Task: estimate the DFT-r2SCAN result for GeMo2N4 (Aea2).
Answer: heat of formation -0.42 eV atom⁻¹

Task: estimate the DFT-r2SCAN result for gallium ruthenium oxide (GaRuO3) (P2/c).
Answer: calculated VBM–CBM gap 0.22 eV

Q: What does r2SCAN+rVV10 give for yttrium zirconium sulfide (Y2ZrS5) (Pnma)?
A: The net spin moment is 0.00 Bohr magnetons per atom.

Q: What does DFT-r2SCAN give for the La-Rh-Pt compound La3Rh2Pt (R-3c)?
A: The net spin moment is 0.00 Bohr magnetons per atom.

Task: estimate the r2SCAN+rVV10 result for Y2SbO5 (P21/c).
Answer: calculated VBM–CBM gap 1.07 eV

Q: What does r2SCAN+DMFT at 600 K with a fixed double counting give for Co12Pd4N3 (I4/mmm) (double counting: fixed, kelvin: 600)?
A: The magnetic-ion PDOS normalized to the total DOS at the poorer DMFT gap edge (0 when the gap is absent or determined by a wide band) is 0.00 %.

Task: estimate the DFT-r2SCAN result for the LiSi2N3 (110) surface (Imm2).
Answer: specific surface energy 2.30 J/m2

Q: What does r2SCAN+rVV10 give for copper ruthenium sulfide (Cu2RuS3) (C2/m)?
A: The net spin moment is 0.00 Bohr magnetons per atom.